MS2 predicts that a (001)-oriented tetragonal F2Sn surface (12.4-Å-thick slab) has an electron affinity (EA) of 2.38 eV.
GGA-PBE gives a (0001)-oriented beta-N4Si3 surface (7.3-Å-thick slab) an electron affinity (EA) of 3.91 eV. In the lab, N4Si3 (amorphous) shows an electron affinity of 2.1 eV.
LDA predicts that a (11-20)-oriented AsGa2N surface in P3m1 (5.4-Å-thick slab) has an electron affinity (EA) of 4.73 eV.
GGA-PBE gives a (11-20)-oriented Cl6Na3Y surface in R-3 (14.1-Å-thick slab) an electron affinity (EA) of 2.54 eV.